crystal	space group	theory	remark	PdAu2Sn4–PdAu2In4 mixing energy (C2/m endmembers as reference) [meV per atom]
Pd2Au4In5Sn3	P1	DFT (r2SCAN)	doubtful: it includes the strain energy of another functional's geometry	-1.647